* CuAuGa2Se4 (I-4): r2SCAN density 6.418 g/cm³, mean distance to the nearest neighbour 2.446 Å, lattice constant a 5.750 Å, lattice constant c 11.21 Å, mean distance from the Au site to its 4 nearest neighbours 2.587 Å
* NbGe2 (niobium digermanide) (Fddd): AM05 calculated band gap 0.00 eV [experiment: NbGe2 (phase not stated): band gap = 0 eV (metallic, no gap)]